## Cs$_{2}$NaAsF$_{6}$ (space group Fm$\bar{3}$m)
PBEsol results
remark: without LO-TO splitting
ω$_{max}$(Γ): 454 cm-1

## NaLiTe (space group F$\bar{4}$3m)
SevenNet-0 (machine-learned potential) results
softest optical mode frequency at q = 0 (negative if unstable): 142.3 cm-1

## Nb$_{2}$Mo$_{4}$IrPt (space group Pm)
HSE06 results
remark: doubtful: it includes the strain energy of another functional's geometry
formation enthalpy: -0.23 eV/atom

## ScHfB$_{4}$ (space group Immm)
HSE06 results
formation enthalpy: -1.02 eV/atom

## CsSnSe$_{3}$ (space group P$\bar{1}$)
PBEsol results
softest optical mode frequency at q = 0 (negative if unstable): 38.55 cm-1

## BaAu$_{3}$In (space group I4mm)
vdW-DF3-opt2 results
electronic DOS in a window of about ±0.2 eV centered on the Fermi energy: 0.398 states/eV per atom

## Mo$_{2}$Ru$_{4}$AgAl (space group R$\bar{3}$m), -1.2% [0001] uniaxial strain
PBEsol results
remark: without LO-TO splitting
ω$_{max}$(Γ): 378 cm-1

## ordered MgZn$_{0.5}$Cd$_{0.5}$HfO$_{4}$ (space group Imm2)
r2SCAN+D3(BJ)-ATM results
m$_{e}$*: 0.36 m_e

## Ru2WNbTa2 (space group Cmmm), ε_[001] = -1.5%, uniaxial
PBEsol results
mean atomic volume: 15.7 Å³ per atom

## Fe3Co4Ge (space group P4/mmm)
LDA results
magnetic moment per atom: 1.78 Bohr magnetons per atom

## AlBP$_{2}$ (space group R3m), +2% [0001] uniaxial strain
PBEsol results
remark: without LO-TO splitting
ω$_{max}$(Γ): 684 cm-1

## tetragonal PbTiO$_{3}$ (space group P4mm), +2% biaxial strain in (110), no Poisson relaxation
TPSSh results
calculated band gap: 2.67 eV

## SiSn (space group P-6m2), -1% biaxial strain in the (0001) plane
PBEsol results
remark: without LO-TO splitting
ω$_{max}$(Γ): 441 cm-1

## ZrO$_{2}$ (space group P4$_{2}$/nmc), [100]–[001] shear strain: +4.5%
r²SCAN results
ε(0): 45.7
observed: unstrained ZrO2 (tetragonal, P42/nmc): static permittivity = 26 (ceramic, 298 K, at 100 kHz)

## SrNiTeO$_{6}$ (space group P312), +3.6% biaxial strain in (0001), no Poisson relaxation
PBEsol results
remark: without LO-TO splitting
ω$_{max}$(Γ): 639 cm-1

## SrMgAgBi (space group F$\bar{4}$3m)
vdW-DF3-opt1 results
mean atomic volume: 26.4 Å³ per atom

## Ti3PtZn2 (space group P-3m1)
SOGGA11 results
formation enthalpy: -0.39 eV/atom

## CsCuTe (space group P2$_{1}$/m)
HSE06 results
mean atomic volume: 43.9 Å³ per atom

## kesterite-type CZGeS, (110) in-plane biaxial strain of +3%, no out-of-plane cell relaxation
HSE06 results
remark: without LO-TO splitting
ω$_{max}$(Γ): 359 cm-1

## InGa$_{4}$PBi$_{4}$ (space group R3m)
PBEsol results
formation enthalpy: 0.06 eV/atom

## CdScAsSe (space group R3m)
r²SCAN results
remark: doubtful
directionally averaged hole effective mass (harmonic mean): 1.731 m_e

## V$_{2}$PdGa (space group P4/mmm)
PBEsol results
remark: without LO-TO splitting
ω$_{max}$(Γ): 280 cm-1

## Zn2RhCoHf8 (space group #139)
MACE-MPA-0 (machine-learned potential) results
G$_{VRH}$: 48.63 GPa
VRH Young's modulus: 129.4 GPa
highest phonon frequency at q = 0 for the cell used in the calculation: 162.5 cm-1
Hf$_{4}$RhZn–Hf$_{4}$CoZn mixing energy (P4/mmm endmembers as reference): 5.350 meV/atom
polycrystalline Poisson's ratio ν (Hill average): 0.330
longitudinal acoustic velocity (polycrystalline average): 3.912 km/s

## CaScCo$_{2}$Pb$_{2}$ (space group P$\bar{3}$m1)
r²SCAN results
mean atomic volume: 20.9 Å³ per atom